First-principles data

W3MoS7Se (Pm); DFT (LDA); calculated band gap 0.86 eV
Ru2Pt2NiAl5 (P4/mmm); DFT-HSE06; calculated band gap 0.00 eV
Zn5S2SeTe2 (I-4m2), (100) surface, 6.1 Å film; DFT-HSE06; calculated band gap 2.14 eV
La6As2SbBi3 (C2/m); DFT-HSE06; calculated band gap 0.00 eV
(010) Ag2ZnIn2S5 surface (Cm), 4.0 Å thick film; optPBE-vdW; calculated band gap 1.35 eV
Zr3TiCo2Ni2Ge4 (Pm); DFT-HSE06; calculated band gap 0.00 eV
(100) MgSbSe2I surface (C2/m), 6.6 Å thick film; GW (G₀W₀@PBEsol); calculated band gap 2.36 eV
Pd5Cu4 (I4/mmm); vdW-DF3-opt2; calculated band gap 0.00 eV
TaSnSSe3 (Pm), nanosheet, 1 ML; DFT (LDA); calculated band gap 0.00 eV
BaCa3Pd, (10-10)-oriented slab, thickness: approx. 14 Å, indexing: ordered cell, substitution: Eu for outermost Ba; HISS; calculated band gap 0.00 eV
(11-20) IrCo2Pt surface (R-3m), 5.3 Å thick film; DFT-r2SCAN; calculated band gap 0.00 eV
Sc3RhGa2 (P4/mmm); r²SCAN+D3(BJ)-ATM; calculated band gap 0.00 eV